Computed values

NaCl-type copper monoxide, pressure: 16 GPa | DFT-r2SCAN | density of states at the Fermi level 0.666 states/eV per atom | mean Fermi velocity 4.977 10⁵ m/s